DFT results

Within GGA-PBEsol, wurtzite AlN with Zn on 8.33% of the cation sites and Si on 8.33% of the cation sites ((0001) film at +2% biaxial strain, one quasi-random Al40Zn4Si4N48 cell, single domain) (remark: the same calculation in r2SCAN+rVV10 missed its lab check) is found to have an out-of-plane d33,f of a substrate-clamped film of 6.43 pm/V.
polar orthorhombic (Pca21) HfO2 with Ca on 3.12% of the cation sites and compensating vacancies on 1.56% of the O sites (single-domain (111) epitaxial film at -3% in-plane biaxial strain, single Hf31CaO63 SQS, 1 ∥ long axis, 3 ∥ polarization defined relative to the fluorite phase) was studied in LDA (remark: not checked against measurements), where its out-of-plane d33,f of a substrate-clamped film equals -3.69 pm/V.
Within GGA-PBEsol, polar orthorhombic (Pca21) Hf0.5Zr0.5O2 with Ca on 3.12% of the cation sites and compensating vacancies on 1.56% of the O sites (single-domain (111) epitaxial film at -1% in-plane biaxial strain, single Zr16Hf15CaO63 SQS, 1 ∥ long axis, 3 ∥ polarization defined relative to the fluorite phase) (remark: not checked against measurements) is found to have an out-of-plane d33,f of a substrate-clamped film of -2.77 pm/V.
wurtzite AlN with La on 8.33% of the cation sites ((0001) film at 0% biaxial strain, one quasi-random Al44La4N48 cell, single domain) was studied in GGA-PBEsol (remark: the same calculation in r2SCAN+rVV10 missed its lab check), where its out-of-plane d33,f of a substrate-clamped film equals 5.19 pm/V.
Within GGA-PBEsol, polar orthorhombic HfO2 (space group 29) with a cation-site Ce fraction of 6.25% (single-domain (001) epitaxial film at 0% in-plane biaxial strain, single Hf30Ce2O64 SQS, 1 ∥ long axis, 3 ∥ polarization defined relative to the fluorite phase) (remark: not checked against measurements) is found to have an out-of-plane d33,f of a substrate-clamped film of -3.73 pm/V.
polar orthorhombic (Pca21) HfO2 with Ba on 6.25% of the cation sites and Mo on 6.25% of the cation sites (stress-free, one quasi-random Hf28Ba2Mo2O64 cell, single domain, axis 1 the long one and 3 along the polarization as counted from fluorite) was studied in r2SCAN+rVV10 (remark: not checked against measurements), where its effective thin-film piezoelectric constant d33,f, clamped in plane, along c equals -6.95 pm/V.
Within r²SCAN, wurtzite GaN with Mg on 8.33% of the cation sites and Hf on 8.33% of the cation sites ((0001) film at 0% biaxial strain, one quasi-random Ga40Mg4Hf4N48 cell, single domain) (remark: the same calculation in r2SCAN+rVV10 missed its lab check) is found to have an out-of-plane d33,f of a substrate-clamped film of 3.66 pm/V.
Within r2SCAN+rVV10, polar orthorhombic (Pca21) Hf0.5Zr0.5O2 with Er on 6.25% of the cation sites and compensating vacancies on 1.56% of the O sites ((111) film at +2% biaxial strain, one quasi-random Hf15Zr15Er2O63 cell, single domain, axis 1 the long one and 3 along the polarization as counted from fluorite) (remark: not checked against measurements) is found to have an out-of-plane d33,f of a substrate-clamped film of 0.20 pm/V.